Computed values

Calculations on a neutral N_i center in Ga6AlN7 (Cm) (28-atom supercell, elemental reference states) with r²SCAN+D3(BJ) yield a defect formation energy of 4.59 eV.

With PBEsol, we obtain for a neutral V_P center (site 4 of 7) in In3Ga5P7As (Cm) (32-atom supercell, elemental reference states) (remark: doubtful: it relaxed to a cell whose proportions differ from the given one's by over 8%) a defect formation energy of 2.83 eV.

With PET-MAD-S 1.6+D3(BJ) (machine-learned potential), we obtain for a neutral Sc vacancy in ScAg2GaS4 (I-4) (32-atom cell, from the pure elements) a defect formation energy of 7.58 eV.

Calculations on a neutral Zn vacancy (site 2 of 2) in MgZn2S3 (P63mc) (36-atom cell, from the pure elements) with r²SCAN yield a defect formation energy of 4.83 eV.

With r²SCAN, we obtain for a neutral V_F center (site 3 of 3) in α-sodium hexafluoroaluminate (40-atom supercell, elemental reference states) a defect formation energy of 7.10 eV.

With vdW-DF-C09, we obtain for a neutral Cu_i center in LaCu4AsP2 (P4/nmm) (32-atom supercell, elemental reference states) (remark: doubtful: it includes the strain energy of another functional's geometry) a defect formation energy of 0.41 eV.

Calculations on a neutral V_Mo center (site 1 of 4) in ordered MoS1.5Se0.5 (R3m) (36-atom supercell, elemental reference states) with HSE06+D3(BJ) (remark: doubtful: it includes the strain energy of another functional's geometry) yield a defect formation energy of 7.15 eV.

With r²SCAN, we obtain for a neutral Sr_i center in SrRh4Si3 (P4/mmm) (32-atom supercell, elemental reference states) (remark: doubtful) a defect formation energy of 4.93 eV.

With SevenNet-0 (machine-learned potential), we obtain for a neutral V_La center (next to 1 As, 2 Ge and 3 S) in La4GeAsS2 (P2/m) (32-atom supercell, elemental reference states) a defect formation energy of 3.59 eV.

With HSE06, we obtain for a neutral In_Au center (next to 6 Au, 1 In, 3 Mg and 4 Sc) in MgSc2Au4In (R-3m) (32-atom supercell, elemental reference states) (remark: doubtful: it includes the strain energy of another functional's geometry) a defect formation energy of 0.78 eV.

With r²SCAN, we obtain for a neutral I vacancy (site 2 of 5) in Cs2Hg3I8 (Cm) (26-atom cell, from the pure elements) a defect formation energy of 1.93 eV.

With PBEsol, we obtain for a neutral Y-on-Bi antisite in YAuBi2 (P4/mmm) (32-atom cell, from the pure elements) a defect formation energy of -1.35 eV.